[SevenNet-l3i5 (machine-learned potential)] Cr-Au compound CrAu₃ (I4/mmm): bulk modulus = 118 GPa
[PET-MAD-S 1.6+D3(BJ) (machine-learned potential)] Cs-Mg-Cd-Sn compound Cs₄MgCdSn₂ (C2/m): bulk modulus = 11 GPa
[EAM (force field)] ZrTi2Mo (P4/mmm) (remark: doubtful: it relaxed to a cell whose proportions differ from the given one's by over 8%): bulk modulus = 146 GPa
[SevenNet-0 (machine-learned potential)] IrCo8 (I4/mmm): bulk modulus = 202 GPa
[HSE] Mg2PbF6 (P-31m): bulk modulus = 73 GPa
[r²SCAN] Nb4CrOsB4 (P4/m): bulk modulus = 287 GPa
[GGA-PBEsol] titanium scandium nitride (Ti₆Sc₂N) (P-3m1): bulk modulus = 103 GPa
[GGA-PBEsol] Rh-Pd compound RhPd₇ (Fm-3m): bulk modulus = 216 GPa
[CHGNet 0.3.0 (machine-learned potential)] nickel gallium tin oxide (NiGaSn₂O₆) (R3): bulk modulus = 112 GPa
[MACE-MPA-0 (machine-learned potential)] uranium palladium carbide (U₂PdC₂) (I4/mmm): bulk modulus = 154 GPa
[GGA-PBEsol] Y2Pt2In (P4/mbm): bulk modulus = 109 GPa
[BEEF-vdW] silicon monotelluride (Cmc2₁), initial space group Cmc21: bulk modulus = 18 GPa
[HSE] AsGeSc₄Te₂ (P2/m): bulk modulus = 77 GPa
[GGA-PBEsol] BiGd₄N₄Sb (P4/mmm): bulk modulus = 45 GPa
[GGA-PBEsol] rubidium copper fluoride (RbCuF₆) (R-3m): bulk modulus = 17 GPa
[PET-OMat-S (machine-learned potential)] Mg-Fe-In compound Mg₂Fe₃In (R-3m): bulk modulus = 85 GPa
[r²SCAN] InO₃Sb (Pnma): bulk modulus = 124 GPa
[PET-MAD-S 1.6+D3(BJ) (machine-learned potential)] At₃P (R-3) (remark: doubtful: it relaxed to a cell whose proportions differ from the given one's by over 8%): bulk modulus = 8 GPa
[SevenNet-0 (machine-learned potential)] Cu-Fe-Ni compound CuFe₃Ni₃ (R3m): bulk modulus = 151 GPa
[MACE-MPA-0 (machine-learned potential)] Y-Au-Cu compound YAuCu₄ (F-43m): bulk modulus = 109 GPa
[GGA-PBEsol] Sr6CSCl6 (P4/mmm): bulk modulus = 39 GPa
[GGA-PBEsol] sodium aluminum silver chloride (NaAlAg₂Cl₆) (R3), P = 6 GPa: bulk modulus = 60 GPa
[GGA-PBEsol] W-Fe-Co compound WFeCo₆ (P4/mmm) (remark: not the ground state): bulk modulus = 279 GPa
[MACE-MPA-0 (machine-learned potential)] As₂GaIn₂P (Imm2): bulk modulus = 59 GPa
[GGA-PBEsol] aluminum vanadate (Cmcm): bulk modulus = 113 GPa
[MACE-MPA-0 (machine-learned potential)] CaO₆PbTe (P312): bulk modulus = 86 GPa
[MACE-MPA-0 (machine-learned potential)] strontium magnesium gold silicide (SrMgAuSi₂) (I-4m2): bulk modulus = 67 GPa
[PET-OMat-S (machine-learned potential)] strontium manganese nickel germanide (SrMnNiGe₂) (C2): bulk modulus = 49 GPa
[SevenNet-0 (machine-learned potential)] Y-Hf-Co compound Y₂Hf₂Co₃ (R-3m) (remark: doubtful: it relaxed to a cell whose proportions differ from the given one's by over 8%): bulk modulus = 85 GPa
[HSE] rubidium lead antimonide (Rb₂PbSb₂) (Ibam): bulk modulus = 14 GPa
[GGA-PBEsol] BiGaCl6 (R-3): bulk modulus = 27 GPa
[GGA-PBEsol] Ag-Li-La-Bi compound AgLi₂LaBi₂ (P-3m1): bulk modulus = 49 GPa